First-principles data

FeGa2O4 (space group Imma)
functional: r2SCAN+U
atomic volume: 10 Å^3/atom

LiTi4N4 (space group I4/m)
functional: DFT-r2SCAN
atomic volume: 11 Å^3/atom

calcium indium selenide (Ca2In2Se5) (space group P-3m1)
functional: r2SCAN+rVV10
atomic volume: 28 Å^3/atom

ordered PbZr0.5Ti0.5O3 (space group Fm-3m)
functional: DFT-r2SCAN
atomic volume: 13 Å^3/atom

LiAl(CO3)2 (space group R-3)
functional: r2SCAN+U
atomic volume: 9 Å^3/atom

MgC4N2H4Cl2 (space group Cmmm)
functional: DFT-r2SCAN
atomic volume: 12 Å^3/atom

strontium cadmium phosphide (Sr2CdP2) (space group Cmc2_1)
functional: DFT-HSE06
atomic volume: 27 Å^3/atom

TmZn3 intermetallic (space group Pnma)
functional: DFT-r2SCAN
atomic volume: 17 Å^3/atom

BaLa8Ir5 intermetallic (space group I4/m)
functional: DFT-r2SCAN
atomic volume: 32 Å^3/atom

Al2 C3 N6 (space group R-3c)
functional: r2SCAN+rVV10
atomic volume: 11 Å^3/atom

ordered Ge0.4375Si0.5625 (space group P1)
functional: DFT-HSE06
atomic volume: 21 Å^3/atom

Sc3SiTe2 (space group C2/m)
functional: DFT-r2SCAN
atomic volume: 24 Å^3/atom